r2SCAN run on BaCo2AsP (I4mm) finished: ⟨ε_2^inter⟩ (800–2500 nm) = 17